DFT-HSE06 run on SiO2-on-silicon system with (001) substrate orientation, Si atom (bonded to 1 O at 1.64 Å and 2 Si at 2.33 to 2.39 Å; bonded to the added O; 0.4 Å into the Si from the interface) at a Si dangling bond (backed by three Si, a model of the Pb1 centre) with added O (charge 0; spin moment 1 μB; 0.6 Å into the Si from the interface) in a stack (remark: one small model of the interface; the defect has rebonded away from its first site) finished: intrinsic-atomic-orbital (IAO) charge of Si (ground state) = 0.42 e